Calculated properties

With transition-state theory on PBEsol with r2SCAN+rVV10's prefactor, we obtain for a lone antimony adatom on monolayer WSe<sub>2</sub> (remark: the same calculation in r2SCAN+rVV10 missed its lab check on barriers; a closer site of lower spin may have been missed; only a scale, as the barrier is under 3 kT) a rate per path of hopping in the easiest direction (25 °C) of 9.4e+10 s⁻¹, a rate per path of hopping in the easiest direction (100 °C) of 1.3e+11 s⁻¹, a rate per path of hopping in the easiest direction (250 °C) of 1.8e+11 s⁻¹ and a rate per path of hopping in the easiest direction (400 °C) of 2.1e+11 s⁻¹. With transition-state theory on PBEsol with r2SCAN+rVV10's prefactor, we obtain for a single Pt adatom on 3% biaxially tensile-strained W(110) (remark: not checked against measurements) a rate per path of hopping in the easiest direction (25 °C) of 41 s⁻¹, a rate per path of hopping in the easiest direction (100 °C) of 4600 s⁻¹, a rate per path of hopping in the easiest direction (250 °C) of 980000 s⁻¹ and a rate per path of hopping in the easiest direction (400 °C) of 1.9e+07 s⁻¹. Calculations on a Zn monomer on Zr(0001) with transition-state theory on RPBE with PBEsol's prefactor (remark: the same calculation in r2SCAN+rVV10 missed its lab check on barriers; the program warned about an electronic state; the slab's magnetism may be an artefact; only a scale, as the barrier is under 3 kT) yield a rate per path of hopping in the easiest direction (250 °C) of 1.4e+11 s⁻¹ and a rate per path of hopping in the easiest direction (400 °C) of 2.6e+11 s⁻¹. Calculations on a single Ti adatom on 1.5% biaxially tensile-strained Pt(111) with transition-state theory on RPBE with PBEsol's prefactor (remark: not checked against measurements) yield a rate per path of hopping in the easiest direction (25 °C) of 1.6e+08 s⁻¹, a rate per path of hopping in the easiest direction (100 °C) of 1.2e+09 s⁻¹, a rate per path of hopping in the easiest direction (250 °C) of 1.2e+10 s⁻¹ and a rate per path of hopping in the easiest direction (400 °C) of 4.5e+10 s⁻¹. Calculations on a single Ge adatom on Co(0001) with transition-state theory on RPBE (remark: the same calculation in r2SCAN+rVV10 missed its lab check on barriers; the prefactor is assumed, and may be tenfold off; only a scale, as the barrier is under 3 kT) yield a rate per path of hopping in the easiest direction (25 °C) of 2.3e+12 s⁻¹, a rate per path of hopping in the easiest direction (100 °C) of 3.6e+12 s⁻¹, a rate per path of hopping in the easiest direction (250 °C) of 6.3e+12 s⁻¹ and a rate per path of hopping in the easiest direction (400 °C) of 9.1e+12 s⁻¹. With transition-state theory on RPBE with PBEsol's prefactor, we obtain for a single Pd adatom on Rh(111) (remark: the same calculation in r2SCAN+rVV10 missed its lab check on barriers; only a scale, as the barrier is under 3 kT) a rate per path of hopping in the easiest direction (250 °C) of 1.4e+11 s⁻¹ and a rate per path of hopping in the easiest direction (400 °C) of 2.5e+11 s⁻¹. Calculations on an adsorbed Ag monomer on ML 1T-ZrS<sub>2</sub> with transition-state theory on PBEsol with r2SCAN+rVV10's prefactor (remark: the same calculation in r2SCAN+rVV10 missed its lab check on barriers) yield a rate per path of hopping in the easiest direction (25 °C) of 4.8e+07 s⁻¹, a rate per path of hopping in the easiest direction (100 °C) of 4e+08 s⁻¹, a rate per path of hopping in the easiest direction (250 °C) of 4.5e+09 s⁻¹ and a rate per path of hopping in the easiest direction (400 °C) of 1.7e+10 s⁻¹. With transition-state theory on HSE06//r2SCAN+rVV10 with r2SCAN+rVV10's prefactor, we obtain for a lone germanium adatom on monolayer WS<sub>2</sub> (remark: the same calculation in r2SCAN+rVV10 missed its lab check on barriers) a rate per path of hopping in the easiest direction (25 °C) of 58000 s⁻¹, a rate per path of hopping in the easiest direction (100 °C) of 1.6e+06 s⁻¹, a rate per path of hopping in the easiest direction (250 °C) of 6.8e+07 s⁻¹ and a rate per path of hopping in the easiest direction (400 °C) of 5.5e+08 s⁻¹. With transition-state theory on RPBE with r2SCAN+rVV10's prefactor, we obtain for a single Pt adatom on Ta(110) with both in-plane lattice constants reduced by 3% (remark: not checked against measurements) a rate per path of hopping in the easiest direction (25 °C) of 70 s⁻¹, a rate per path of hopping in the easiest direction (100 °C) of 8000 s⁻¹, a rate per path of hopping in the easiest direction (250 °C) of 1.8e+06 s⁻¹ and a rate per path of hopping in the easiest direction (400 °C) of 3.5e+07 s⁻¹. Calculations on a lone Mg adatom on H/Si(111) with every first-layer Si atom bearing one H with transition-state theory on rev-vdW-DF2 (remark: the same calculation in r2SCAN+rVV10 missed its lab check on barriers; the prefactor is assumed, and may be tenfold off; only a scale, as the barrier is under 3 kT) yield a rate per path of hopping in the easiest direction (25 °C) of 4.7e+12 s⁻¹, a rate per path of hopping in the easiest direction (100 °C) of 6.3e+12 s⁻¹, a rate per path of hopping in the easiest direction (250 °C) of 9.3e+12 s⁻¹ and a rate per path of hopping in the easiest direction (400 °C) of 1.2e+13 s⁻¹. Calculations on a Pd monomer on Ir(111) with transition-state theory on PBEsol with r2SCAN+rVV10's prefactor (remark: the same calculation in r2SCAN+rVV10 missed its lab check on barriers) yield a rate per path of hopping in the easiest direction (25 °C) of 1.1e+09 s⁻¹, a rate per path of hopping in the easiest direction (100 °C) of 5.1e+09 s⁻¹, a rate per path of hopping in the easiest direction (250 °C) of 2.8e+10 s⁻¹ and a rate per path of hopping in the easiest direction (400 °C) of 7e+10 s⁻¹. With transition-state theory on r2SCAN+rVV10, we obtain for a single Ta adatom on Cu(100) under 1.5% of biaxial compression (remark: not checked against measurements; functionals disagree on its spin) a rate per path of hopping in the easiest direction (25 °C) of 1.5 s⁻¹, a rate per path of hopping in the easiest direction (100 °C) of 420 s⁻¹, a rate per path of hopping in the easiest direction (250 °C) of 270000 s⁻¹ and a rate per path of hopping in the easiest direction (400 °C) of 9.7e+06 s⁻¹. Calculations on a single Zn adatom on monolayer 1T-PtS2 with transition-state theory on PBEsol with r2SCAN+rVV10's prefactor (remark: the same calculation in r2SCAN+rVV10 missed its lab check on barriers) yield a rate per path of hopping in the easiest direction (25 °C) of 7.2e+09 s⁻¹, a rate per path of hopping in the easiest direction (100 °C) of 3e+10 s⁻¹, a rate per path of hopping in the easiest direction (250 °C) of 1.5e+11 s⁻¹ and a rate per path of hopping in the easiest direction (400 °C) of 3.7e+11 s⁻¹. Calculations on a lone Ti adatom on Ti(0001) strained biaxially by +1.5% with transition-state theory on PBEsol (remark: not checked against measurements; only a scale, as the barrier is under 3 kT) yield a rate per path of hopping in the easiest direction (100 °C) of 6.6e+10 s⁻¹, a rate per path of hopping in the easiest direction (250 °C) of 1.5e+11 s⁻¹ and a rate per path of hopping in the easiest direction (400 °C) of 2.4e+11 s⁻¹. With transition-state theory on rev-vdW-DF2 with r2SCAN+rVV10's prefactor, we obtain for an adsorbed Sn monomer on ML 1T-HfS<sub>2</sub> (remark: the same calculation in r2SCAN+rVV10 missed its lab check on barriers) a rate per path of hopping in the easiest direction (25 °C) of 710000 s⁻¹, a rate per path of hopping in the easiest direction (100 °C) of 1.6e+07 s⁻¹, a rate per path of hopping in the easiest direction (250 °C) of 5.4e+08 s⁻¹ and a rate per path of hopping in the easiest direction (400 °C) of 3.8e+09 s⁻¹. With transition-state theory on PBEsol, we obtain for a Ni monomer on Hf(0001) (remark: the same calculation in r2SCAN+rVV10 missed its lab check on barriers) a rate per path of hopping in the easiest direction (25 °C) of 1.7e+08 s⁻¹, a rate per path of hopping in the easiest direction (100 °C) of 1.2e+09 s⁻¹, a rate per path of hopping in the easiest direction (250 °C) of 1.1e+10 s⁻¹ and a rate per path of hopping in the easiest direction (400 °C) of 3.9e+10 s⁻¹.